Computed values

Compound, System, Functional, Remark, Result
bare W(110) slab, "tricarbonyl(cycloheptatriene)molybdenum adsorbed, 1.13 nm² supercell, gas pressure 10 Pa", transition-state theory on optB88-vdW//r2SCAN+rVV10, not checked against measurements; the adsorbed molecule has a nearly broken bond, "log10 of the fractional coverage of physisorbed or chemisorbed intact molecules in equilibrium with the gas at 250 °C, not counting reactions 0.0"
Ti3AlC(001)/a-HfO2/Ti3AlC(001) MIM structure, O atom (bonded to 1 Si at 1.65 Å and 2 Hf at 2.04 to 2.15 Å; bonded to the added Si; 4.6 Å into the amorphous HfO2 from the electrode's outer plane) at Si on Hf's site (3.2 Å into the amorphous HfO2 from the electrode's outer plane) in a stack, LAK ΔSCF on r2SCAN geometries, atoms' shifts narrowly missed their lab check; one small model of the interface; the stack's own moments are left out, O 1s CLS vs. the same atom with the defect absent 1.56 eV
bare Mo(110) slab, "reaction C6H17N2Si* + H2 → SiMe2(NMe2)2 + H* at a full inhibitor layer of bis(dimethylamino)dimethylsilane (bound by SiMe2(NMe2)2 → SiC6H17N2* + ½ H2; 2.0 per nm²), 1.54 nm² periodic slab model", RPBE//r2SCAN+rVV10, r2SCAN+rVV10 missed its lab check on layers' densities and losses, "reaction energy before product desorption, relative to the separated reactants -0.29 eV; reaction energy including product desorption, relative to the separated reactants -2.47 eV; by-product desorption energy -2.18 eV"
w-ZnO:Cd with Cd at 25% of cation sites, "0 GPa, Zn36Cd12O48 quasirandom supercell, single configuration", r2SCAN+rVV10, not checked against measurements, squared thickness-mode coupling factor k_t² 10.9 %
H abstraction from N2H4* to give NH2NH* and H* on Ru(0001) bearing 1.3 PhEt per nm², "1.59 nm² cell, PhEt: ethylbenzene", r2SCAN+rVV10//rev-vdW-DF2, the same calculation in rev-vdW-DF2 missed its lab check on clean surfaces' barriers, "E_TS − E_IS, with the adsorbed reactant as initial state 0.88 eV; reverse reaction barrier with respect to separately adsorbed products 1.72 eV"
interstitial Al in amorphous HfO2, E_F − E_VBM = E_g/2, DD-PBE0 on r2SCAN geometries, not checked against measurements; a learned potential made the glass, energetically favored charge state 3 e
substitutional B on the Al site at the 180° domain wall lying in the (11-20) plane of wurtzite AlN, "armchair inversion domain boundary, defect charge state 0, one defect per 107 Å² of wall area, wall kept planar as it moves", r2SCAN on r2SCAN+rVV10 geometries, not checked against measurements, "ΔE‡ of the domain-wall step through the defect, easier direction 2.004 eV; energy barrier for the domain wall to step through the defect in the harder direction 2.004 eV; largest overall uphill energy for the domain wall to get past the defect, easier of the two directions 2.267 eV; maximum cumulative energy rise as the domain wall passes the defect, harder direction 2.267 eV; E_b of the pristine domain wall (same wall area) 2.048 eV"
Si substituting for Sc at the coincidence interface of Al3Sc(111) with Ti(0001), "one solute atom per 0.87 nm², matched at 1:4 surface cells, rotated by 0°, Ti strained by -1.6% and -1.6%", DFT-r2SCAN, "not checked against measurements; an idealized interface, with no sites tried inside the Ti", "segregation energy at the most stable site, relative to a substitutional site in bulk Al3Sc (negative = favorable segregation) -2.00 eV"